Relaxed structures from a DFT study of these cases:
- an O vacancy with 2 N in place of 2 O beside it near the interface of amorphous HfO2 on amorphous Al2O3
- an O vacancy near the interface of amorphous HfO2 on amorphous Al2O3

They can include metastable forms and reference structures, such as a clean host or a free molecule. Learned potentials proposed many of the starting structures, and made any amorphous part.

A periodic cell (Al52Hf40N2O155, charge +2), relaxed in HSE06:
249
Lattice="11 0 0 0 11 0 0 0 23.3476" pbc="T T T"
Al 3.339 7.154 0.013
O 0.775 4.492 0.136
Hf 0.085 6.524 0.239
Hf 1.215 9.457 0.306
Hf 4.713 2.259 0.425
O 9.688 3.076 0.492
O 3.792 5.447 0.53
O 2.443 0.127 0.572
O 7.144 7.236 0.625
Hf 8.185 1.836 0.777
Hf 8.084 8.924 1.029
Hf 4.503 9.996 1.011
O 10.087 8.218 1.136
O 1.81 7.595 1.164
O 4.418 7.827 1.358
O 8.596 10.981 1.459
O 7.486 4.971 1.572
O 0.968 1.898 1.655
O 6.333 9.804 1.743
Hf 5.395 5.79 1.806
O 5.077 3.731 1.939
O 4.41 1.111 2.015
O 10.197 5.618 2.005
Hf 0.042 3.723 2.106
O 0.929 9.83 2.337
O 7.064 1.769 2.628
Hf 2.303 0.674 2.745
O 3.492 9.903 2.808
O 1.678 4.372 2.907
Hf 2.916 7.972 3.075
Hf 10.678 8.335 3.13
O 8.444 9.031 3.123
Hf 8.459 5.286 3.297
Hf 7.392 10.882 3.279
O 3.96 6.295 3.37
O 9.532 3.496 3.535
O 6.616 6.482 3.467
Hf 5.227 2.59 3.645
O 1.206 7.165 3.605
O 3.386 1.831 4.096
O 9.424 6.989 4.169
O 7.082 4.04 4.335
O 1.163 0.844 4.406
O 8.876 0.565 4.496
O 4.47 4.211 4.536
Hf 2.542 5.093 4.463
O 6.294 9.798 4.65
Hf 7.442 7.999 4.7
Hf 8.338 2.531 5.046
O 10.753 9.159 4.953
O 6.369 1.675 5.228
O 3.116 8.268 5.26
Hf 5.746 5.602 5.408
Hf 10.678 0.116 5.473
O 1.747 3.556 5.52
O 7.763 6.143 5.726
O 5.703 7.621 5.773
O 1.271 6.112 5.88
Hf 2.491 1.662 6.036
Hf 4.653 9.377 6.011
O 4.057 0.294 6.108
Hf 10.329 7.281 6.129
O 10.181 2.056 6.151
O 8.519 8.74 6.192
O 10.037 5.221 6.284
O 3.839 5.692 6.501
O 1.308 0.071 6.831
O 4.123 2.811 6.782
O 8.131 3.249 6.911
Hf 0.689 4.295 7.063
Hf 2.545 7.223 7.092
Hf 5.54 1.376 7.2
O 6.219 5.073 7.33
O 0.772 8.257 7.316
O 9.817 10.714 7.44
Hf 8.313 5.177 7.504
Hf 7.865 9.935 7.635
O 5.823 10.179 7.618
O 7.621 0.923 7.67
O 1.542 2.524 7.838
O 9.35 7.074 7.9
O 3.648 8.784 7.859
Hf 9.395 1.863 8.078
Hf 4.503 4.351 8.087
O 1.765 5.527 8.326
O 10.135 3.859 8.423
Hf 0.552 10.028 8.398
O 5.808 2.839 8.706
O 3.947 0.992 8.769
O 10.918 0.905 9.444
O 4.199 5.945 9.477
O 8.327 9.414 9.451
Hf 4.243 10.097 9.466
O 3.324 3.478 9.627
O 8.315 5.49 9.6
Hf 1.93 1.778 9.718
O 2.048 10.49 9.688
Hf 9.363 7.464 9.887
O 10.997 8.707 9.917
O 8.894 2.291 10.03
O 5.719 8.635 10.086
Hf 2.326 5.277 10.279
Hf 5.007 2.183 10.448
Hf 9.639 4.179 10.408
O 5.777 0.205 10.488
O 0.898 3.775 10.547
O 2.262 7.284 10.53
O 10.491 6.106 10.922
Hf 4.429 7.343 10.953
Hf 7.148 9.813 11.139
O 3.313 1.41 11.235
O 3.581 9.227 11.235
Hf 1.467 9.06 11.413
Hf 9.993 1.095 11.452
O 5.169 3.733 11.532
O 8.308 7.945 11.499
O 0.959 1.623 11.825
O 8.107 0.457 11.984
O 5.965 6.526 12.118
O 10.862 10.242 12.075
O 3.448 5.77 12.175
Al 0.712 3.42 12.347
N 9.808 3.356 12.356
Al 5.227 4.995 12.698
Al 10.652 6.332 12.671
Al 2.553 1.292 12.836
Al 7.409 7.267 12.887
O 0.905 7.628 12.892
O 0.932 5.14 13.031
O 6.745 9.079 12.965
O 2.072 10.399 13.205
O 6.619 2.53 13.308
O 8.962 6.074 13.307
O 2.191 3.046 13.373
Al 2.343 6.581 13.447
O 4.155 0.707 13.639
Al 8.114 1.393 13.623
O 9.872 0.851 13.71
N 6.69 3.974 13.678
Al 0.3 10.668 13.843
Al 8.612 4.282 13.91
O 3.51 8 13.855
Al 3.579 9.944 14.204
Al 5.547 1.478 14.323
O 4.813 5.535 14.414
O 6.92 0.369 14.542
O 6.809 7.269 14.679
Al 6.806 9.579 14.659
O 1.004 1.174 14.834
O 8.688 2.697 14.751
Al 1.703 4.103 14.76
Al 4.878 7.337 14.887
Al 10.37 2.098 15.022
O 2.229 5.803 15.077
O 10.955 3.866 15.233
O 5.113 9.357 15.188
O 10.827 9.645 15.21
Al 5.704 4.305 15.286
O 8.237 9.13 15.612
O 5.233 2.598 15.653
O 8.478 5.191 15.762
O 3.148 10.752 15.767
Al 8.249 7.234 15.857
O 2.469 3.126 16.028
Al 2.279 1.284 16.056
O 10.06 7.044 16.069
O 9.892 1.12 16.436
Al 10.329 5.192 16.39
Al 9.366 10.343 16.386
Al 0.123 8.415 16.466
O 4.32 7.124 16.568
Al 2.464 6.243 16.819
O 5.98 4.818 16.964
Al 4.337 10.206 17.025
O 1.694 7.888 17.135
O 0.833 5.481 17.297
Al 5.629 2.221 17.375
Al 7.768 4.644 17.366
O 7.417 7.077 17.442
O 7.344 2.791 17.467
O 5.432 0.525 17.577
Al 8.668 1.634 17.577
O 10.385 9.582 17.64
O 8.072 10.98 17.576
Al 5.65 7.468 17.708
O 2.623 1.481 17.754
Al 2.638 3.32 17.809
O 9.668 4.372 17.898
O 3.282 5.084 17.939
O 5.535 9.174 17.878
O 2.975 10.017 18.212
O 4.498 3.074 18.498
Al 4.995 4.89 18.504
Al 6.767 10.302 18.56
Al 2.131 8.607 18.7
O 1.221 3.478 18.913
Al 0.257 4.995 18.975
O 7.711 5.113 19.102
O 5.374 6.53 19.144
O 9.242 2.042 19.169
Al 10.726 10.326 19.221
Al 2.724 0.46 19.271
Al 8.028 6.998 19.25
O 7.594 8.892 19.409
O 0.891 0.595 19.514
O 9.74 6.947 19.5
Al 8.882 3.823 19.608
O 0.729 8.968 19.707
O 1.154 6.234 19.936
O 3.106 7.881 19.942
O 6.732 0.417 20.082
Al 1.012 2.26 20.18
O 2.767 1.958 20.304
O 5.391 4.42 20.304
Al 3.997 3.177 20.427
O 9.486 10.75 20.376
Al 8.3 1.251 20.511
O 10.343 4.228 20.525
Al 0.036 7.53 20.455
O 3.821 10.617 20.532
Al 2.725 6.284 20.777
O 7.881 3.02 20.861
Al 5.776 6.101 20.974
O 7.293 7.024 20.978
O 3.013 4.511 21.135
Al 7.279 8.774 21.125
Al 4.023 8.865 21.138
Al 5.324 0.277 21.258
O 5.099 2.228 21.448
O 5.696 9.378 21.537
Al 6.425 3.486 21.636
O 4.364 6.957 21.72
O 0.501 2.386 21.897
Al 9.585 10.622 22.114
O 0.123 8.062 22.176
O 8.519 1.002 22.299
Al 10.421 3.857 22.322
O 6.451 5.103 22.397
O 1.973 6.328 22.427
O 8.419 9.307 22.399
O 9.486 5.533 22.711
O 3.15 8.962 22.777
Al 2.535 4.548 22.904
O 0.122 10.938 22.874
O 5.169 0.367 23.044
O 2.844 2.779 23.24
Al 1.365 1.526 23.271
O 6.64 2.723 23.298
Al 7.821 5.728 23.314

A periodic cell (Al52Hf40N2O155, charge +1, net moment 1 μB), relaxed in HSE06:
249
Lattice="11 0 0 0 11 0 0 0 23.3476" pbc="T T T"
Al 7.793 5.727 0.006
Al 3.309 7.165 0.026
O 0.76 4.515 0.153
Hf 0.057 6.551 0.242
Hf 1.186 9.493 0.343
Hf 4.702 2.303 0.441
O 2.412 0.167 0.542
O 9.679 3.078 0.518
O 3.77 5.457 0.527
O 7.131 7.248 0.641
Hf 8.174 1.839 0.805
Hf 4.515 9.998 0.968
O 10.066 8.236 1.144
Hf 8.072 8.939 1.067
O 1.744 7.6 1.175
O 4.416 7.832 1.334
O 8.582 10.978 1.467
O 7.477 4.981 1.608
O 0.986 1.94 1.677
Hf 5.364 5.819 1.849
O 6.318 9.817 1.782
O 4.415 1.144 2.002
O 5.071 3.753 1.955
O 10.196 5.657 2.024
Hf 0.061 3.768 2.137
O 0.901 9.83 2.363
O 7.074 1.764 2.636
Hf 2.35 0.716 2.738
O 3.454 9.938 2.666
O 1.65 4.412 3.007
Hf 2.906 8.013 3.081
Hf 10.677 8.29 3.138
O 8.438 9.015 3.152
Hf 8.438 5.272 3.35
O 3.917 6.297 3.327
Hf 7.371 10.871 3.346
O 9.533 3.49 3.527
O 6.596 6.463 3.511
Hf 5.284 2.627 3.67
O 1.206 7.153 3.711
O 3.461 1.829 4.109
O 9.438 6.969 4.196
O 7.071 3.973 4.339
O 1.251 0.828 4.421
O 8.943 0.522 4.463
Hf 2.588 5.151 4.54
O 4.5 4.257 4.562
Hf 7.486 7.948 4.744
O 6.355 9.736 4.727
Hf 8.374 2.478 5.017
O 3.243 8.469 4.997
O 10.781 9.115 4.978
O 6.437 1.569 5.172
Hf 10.751 0.082 5.451
O 1.874 3.524 5.52
Hf 5.772 5.561 5.539
O 7.795 6.026 5.699
O 5.763 7.563 5.874
Hf 2.597 1.608 6.042
Hf 4.651 9.289 6.045
O 4.163 0.253 6.083
O 10.254 2.024 6.112
O 1.424 6.092 6.074
Hf 10.562 7.211 6.115
O 10.128 5.141 6.161
O 8.562 8.63 6.249
O 3.879 5.652 6.647
O 1.377 0.016 6.811
O 4.287 2.783 6.799
O 8.166 3.185 6.871
Hf 0.721 4.189 7.016
Hf 5.608 1.279 7.242
O 6.331 5.002 7.433
O 0.927 8.208 7.377
O 9.872 10.644 7.409
Hf 8.438 5.106 7.465
O 7.68 0.856 7.575
Hf 7.896 9.863 7.607
Hf 2.603 6.98 7.683
O 5.859 10.155 7.692
O 1.628 2.458 7.791
O 9.555 6.94 7.866
O 3.716 8.709 7.896
Hf 9.441 1.779 8.028
Hf 4.65 4.191 8.209
O 10.166 3.772 8.354
Hf 0.622 9.985 8.371
O 1.534 5.388 8.468
O 3.872 0.883 8.625
O 5.855 2.658 8.909
O 4.105 5.949 9.282
O 10.997 0.884 9.36
O 8.374 9.251 9.387
Hf 4.299 10.096 9.456
Hf 2.145 1.732 9.638
O 3.27 3.53 9.597
O 8.413 5.416 9.565
O 2.097 10.418 9.723
O 8.856 2.218 9.911
Hf 9.423 7.343 9.858
O 10.998 8.688 9.923
O 5.767 8.563 10.001
O 2.3 7.311 10.099
Hf 9.754 4.038 10.349
Hf 2.303 5.197 10.323
O 5.865 0.08 10.443
O 0.935 3.702 10.506
Hf 4.444 7.334 10.781
Hf 5.454 2.168 10.869
O 10.565 6 10.929
Hf 7.231 9.691 11.077
O 3.618 1.448 11.205
O 3.609 9.124 11.247
Hf 10.12 1.013 11.318
Hf 1.478 9.026 11.362
O 5.116 3.991 11.457
O 8.316 7.805 11.463
O 1.204 1.469 11.652
O 8.264 0.288 11.785
N 9.991 2.962 12.112
O 3.371 5.937 12.119
O 5.888 6.682 12.122
O 10.947 10.177 12.098
Al 0.817 3.21 12.258
Al 2.702 1.209 12.73
O 6.479 2.033 12.692
Al 5.164 5.17 12.706
Al 10.734 6.198 12.671
O 1.008 7.495 12.793
Al 7.403 7.272 12.903
O 0.902 4.913 13.028
O 6.886 9.087 12.99
O 2.108 10.425 13.225
Al 8.105 1.372 13.325
O 2.239 2.914 13.365
O 9.057 6.028 13.352
Al 2.466 6.676 13.537
O 4.216 0.641 13.638
O 9.822 0.79 13.678
N 6.617 4.523 13.792
Al 0.305 10.693 13.85
O 3.478 8.105 13.988
Al 5.629 1.5 14.161
Al 8.415 4.517 14.174
Al 3.585 9.983 14.244
O 8.577 2.788 14.42
O 4.564 5.667 14.409
O 7.021 0.451 14.539
Al 6.843 9.698 14.64
Al 1.596 4.1 14.669
O 6.81 7.214 14.7
O 0.887 1.196 14.881
Al 10.238 2.129 14.898
Al 4.892 7.46 14.941
O 2.075 5.837 15.077
O 10.846 3.88 15.249
O 5.173 9.401 15.192
O 10.801 9.652 15.2
Al 5.507 4.434 15.282
O 5.264 2.656 15.503
O 8.202 9.167 15.646
O 3.132 10.808 15.78
O 8.455 5.218 15.865
Al 8.201 7.327 15.924
Al 2.214 1.336 16.026
O 2.414 3.186 15.992
O 9.997 7.085 16.137
O 9.711 1.22 16.34
Al 10.294 5.21 16.441
Al 9.325 10.42 16.355
Al 0.072 8.464 16.483
O 4.301 7.193 16.598
Al 2.372 6.27 16.814
O 5.899 4.855 16.96
O 1.643 7.924 17.143
Al 4.299 10.294 17.057
Al 5.576 2.292 17.277
O 0.78 5.514 17.334
O 7.294 2.841 17.431
Al 7.684 4.672 17.409
O 5.397 0.607 17.548
O 7.349 7.128 17.483
O 8.037 0.001 17.606
Al 8.588 1.663 17.587
O 10.361 9.684 17.624
O 2.556 1.527 17.732
Al 2.579 3.362 17.784
Al 5.59 7.542 17.764
O 3.225 5.131 17.914
O 5.477 9.249 17.933
O 9.634 4.403 17.953
O 2.924 10.065 18.217
O 4.448 3.12 18.446
Al 4.923 4.934 18.505
Al 6.747 10.336 18.597
Al 2.089 8.648 18.703
O 1.191 3.516 18.924
Al 0.215 5.021 19.01
O 7.662 5.143 19.127
O 9.188 2.063 19.165
O 5.311 6.561 19.165
Al 10.686 10.376 19.23
Al 2.678 0.508 19.265
Al 7.984 7.031 19.282
O 7.551 8.921 19.442
O 0.852 0.643 19.53
O 9.695 6.975 19.518
Al 8.857 3.85 19.625
O 0.675 9.001 19.694
O 3.059 7.923 19.946
O 1.113 6.27 19.951
O 6.697 0.445 20.097
Al 0.987 2.306 20.2
O 2.742 1.995 20.294
O 5.354 4.441 20.293
Al 3.969 3.21 20.424
O 9.451 10.775 20.393
Al 8.27 1.273 20.529
Al 10.995 7.568 20.465
O 3.784 10.653 20.531
O 10.319 4.235 20.551
Al 2.689 6.319 20.786
O 7.853 3.042 20.866
Al 5.735 6.114 20.99
O 7.241 7.05 20.988
O 2.976 4.542 21.124
Al 3.975 8.898 21.148
Al 7.23 8.795 21.162
Al 5.284 0.319 21.262
O 5.072 2.261 21.442
Al 6.402 3.502 21.649
O 5.645 9.403 21.565
O 4.322 6.977 21.717
O 0.485 2.41 21.916
Al 9.544 10.634 22.137
O 0.08 8.086 22.176
O 8.488 1.023 22.309
Al 10.393 3.871 22.36
O 6.429 5.118 22.399
O 1.943 6.351 22.432
O 8.377 9.324 22.419
O 9.451 5.533 22.729
O 3.11 8.973 22.784
Al 2.514 4.573 22.905
O 0.077 10.951 22.895
O 5.166 0.412 23.038
O 2.832 2.811 23.234
Al 1.353 1.561 23.289
O 6.634 2.74 23.305

A periodic cell (Al52Hf40N2O155, charge +1, net moment 1 μB), relaxed in HSE06:
249
Lattice="11 0 0 0 11 0 0 0 23.3476" pbc="T T T"
Al 3.326 7.147 0.03
O 0.772 4.503 0.159
Hf 0.068 6.537 0.247
Hf 1.197 9.483 0.337
O 2.418 0.157 0.532
Hf 4.724 2.292 0.452
O 9.69 3.061 0.512
O 3.78 5.445 0.542
O 7.142 7.237 0.619
Hf 8.186 1.825 0.796
Hf 8.076 8.92 1.05
Hf 4.52 9.983 0.964
O 10.072 8.225 1.147
O 1.75 7.591 1.179
O 4.426 7.813 1.347
O 8.594 10.97 1.466
O 7.475 4.984 1.607
O 0.998 1.94 1.673
O 6.329 9.802 1.766
Hf 5.369 5.816 1.869
O 4.408 1.141 2.011
O 5.077 3.748 1.974
O 10.191 5.642 2.025
Hf 0.058 3.761 2.151
O 0.898 9.842 2.356
O 7.065 1.753 2.647
O 3.445 9.931 2.647
Hf 2.338 0.708 2.741
O 1.641 4.417 3.027
Hf 2.902 8.013 3.09
Hf 10.666 8.324 3.144
O 8.445 9.021 3.148
Hf 8.438 5.286 3.347
Hf 7.388 10.862 3.321
O 3.918 6.301 3.367
O 9.527 3.497 3.544
O 6.594 6.479 3.506
Hf 5.277 2.625 3.688
O 1.19 7.179 3.733
O 3.458 1.813 4.128
O 9.429 6.988 4.203
O 7.068 3.997 4.342
O 1.205 0.881 4.403
O 8.907 0.558 4.505
O 4.484 4.243 4.59
Hf 2.576 5.154 4.567
O 6.322 9.775 4.693
Hf 7.464 7.975 4.754
O 3.232 8.549 4.98
O 10.767 9.157 4.981
Hf 8.349 2.516 5.058
O 6.41 1.643 5.265
Hf 10.725 0.124 5.462
O 1.837 3.547 5.551
Hf 5.737 5.587 5.552
O 7.758 6.069 5.713
O 5.726 7.599 5.863
Hf 2.572 1.648 6.049
Hf 4.638 9.339 6.05
O 1.407 6.103 6.096
Hf 10.575 7.232 6.099
O 4.132 0.308 6.177
O 10.229 2.06 6.185
O 10.105 5.172 6.162
O 8.514 8.715 6.236
O 3.852 5.685 6.637
O 1.383 0.06 6.783
O 4.224 2.828 6.873
O 8.14 3.226 6.909
Hf 0.685 4.223 7.056
Hf 5.591 1.357 7.302
O 6.285 5.03 7.442
O 0.928 8.223 7.374
O 9.883 10.698 7.414
Hf 8.405 5.161 7.463
Hf 7.899 9.959 7.613
O 7.683 0.952 7.742
Hf 2.596 6.977 7.714
O 5.858 10.232 7.692
O 1.584 2.48 7.84
O 9.517 7.006 7.824
O 3.684 8.75 7.892
Hf 9.45 1.862 8.101
Hf 4.608 4.239 8.275
Hf 0.666 10.011 8.344
O 10.098 3.853 8.376
O 1.522 5.393 8.501
O 3.896 0.998 8.791
O 5.835 2.728 8.957
O 4.047 6.02 9.25
O 10.991 0.843 9.384
O 8.386 9.403 9.398
Hf 4.261 10.124 9.458
O 8.363 5.507 9.553
Hf 2.067 1.814 9.7
O 3.217 3.595 9.708
O 2.095 10.477 9.734
Hf 9.414 7.465 9.801
O 5.761 8.611 9.944
O 10.987 8.791 9.89
O 2.244 7.342 10.128
O 9.064 2.288 10.165
Hf 9.664 4.213 10.411
Hf 2.167 5.26 10.446
O 5.768 0.107 10.523
O 0.808 3.651 10.512
O 10.629 6.156 10.749
Hf 4.468 7.341 10.759
Hf 5.268 2.172 10.875
Hf 7.16 9.697 11.069
O 3.609 9.124 11.234
Hf 10.138 0.737 11.29
O 3.401 1.545 11.349
O 5.198 4.02 11.429
O 8.272 7.87 11.367
Hf 1.486 8.948 11.367
O 8.228 0.289 11.796
O 0.912 1.594 11.856
O 3.514 5.995 12.059
O 5.957 6.737 12.072
O 10.88 10.07 12.104
Al 0.72 3.433 12.325
N 9.942 4.118 12.482
Al 10.648 6.083 12.549
O 1.277 5.186 12.588
O 6.37 1.96 12.684
Al 5.268 5.213 12.663
O 0.941 7.543 12.78
Al 2.526 1.272 12.878
Al 7.469 7.32 12.892
O 6.903 9.108 12.985
O 2.039 10.407 13.192
Al 8.007 1.313 13.339
O 2.112 3.011 13.432
O 9.018 6.383 13.421
Al 2.379 6.573 13.422
O 9.886 0.919 13.508
N 6.774 4.572 13.686
O 4.056 0.683 13.762
Al 0.29 10.669 13.843
Al 8.632 4.481 13.876
O 3.41 8.038 13.966
Al 5.561 1.446 14.169
Al 3.501 9.922 14.244
O 8.569 2.731 14.365
O 4.634 5.601 14.372
O 6.97 0.386 14.542
O 6.742 7.276 14.705
Al 6.805 9.608 14.667
O 0.912 1.157 14.871
Al 10.234 2.127 14.878
Al 1.709 4.005 14.859
Al 4.841 7.395 14.893
O 2.1 5.752 15.038
O 10.931 3.852 15.217
Al 5.685 4.428 15.198
O 5.1 9.391 15.174
O 10.763 9.657 15.187
O 5.337 2.672 15.457
O 8.207 9.126 15.641
O 8.532 5.184 15.766
Al 8.248 7.242 15.82
O 3.014 10.648 15.817
Al 2.202 1.211 16.087
O 2.51 3.047 16.06
O 10.046 7.07 16.148
O 9.702 1.174 16.279
Al 10.326 5.213 16.404
Al 9.315 10.366 16.362
Al 0.1 8.454 16.468
O 4.284 7.143 16.573
Al 2.433 6.24 16.791
O 5.958 4.848 16.91
Al 4.31 10.209 17.013
O 1.665 7.889 17.129
Al 5.615 2.256 17.218
Al 7.746 4.668 17.34
O 0.835 5.459 17.296
O 5.391 0.565 17.448
O 7.327 2.818 17.389
O 7.408 7.064 17.427
Al 8.605 1.635 17.554
O 10.4 9.68 17.617
O 8.053 10.975 17.597
Al 5.64 7.476 17.693
O 2.562 1.437 17.779
Al 2.655 3.278 17.834
O 9.676 4.38 17.915
O 3.265 5.074 17.904
O 5.528 9.19 17.87
O 2.988 10 18.255
O 4.504 3.068 18.418
Al 4.979 4.89 18.463
Al 6.767 10.283 18.571
Al 2.113 8.596 18.699
O 1.225 3.469 18.92
Al 0.255 4.977 18.976
O 9.208 2.033 19.133
O 7.69 5.101 19.082
O 5.356 6.528 19.122
Al 8.008 6.989 19.24
Al 10.714 10.34 19.238
Al 2.713 0.444 19.3
O 7.577 8.884 19.417
O 9.714 6.943 19.506
O 0.885 0.592 19.581
Al 8.877 3.821 19.592
O 0.696 8.955 19.686
O 1.136 6.226 19.937
O 3.079 7.881 19.954
O 6.704 0.412 20.065
Al 1.023 2.271 20.207
O 2.783 1.972 20.29
O 5.375 4.414 20.272
Al 4.003 3.19 20.437
O 9.461 10.752 20.381
Al 8.28 1.246 20.5
O 10.336 4.201 20.532
Al 0.012 7.522 20.456
O 3.806 10.62 20.565
O 7.871 3.012 20.839
Al 2.708 6.285 20.785
Al 5.758 6.089 20.961
O 7.267 7.015 20.958
O 3.003 4.515 21.138
Al 7.258 8.756 21.139
Al 4.005 8.858 21.151
Al 5.316 0.288 21.268
O 5.105 2.237 21.446
Al 6.432 3.479 21.638
O 5.679 9.375 21.558
O 4.353 6.95 21.715
O 0.513 2.397 21.918
Al 9.55 10.618 22.126
O 0.091 8.053 22.17
O 8.487 1.004 22.296
Al 10.409 3.858 22.349
O 6.452 5.096 22.375
O 1.963 6.334 22.432
O 8.392 9.301 22.407
O 9.465 5.513 22.725
O 3.135 8.951 22.788
Al 2.529 4.559 22.915
O 0.078 10.926 22.891
O 5.191 0.398 23.046
O 2.856 2.799 23.242
Al 1.377 1.56 23.292
O 6.653 2.739 23.31
Al 7.802 5.709 23.342
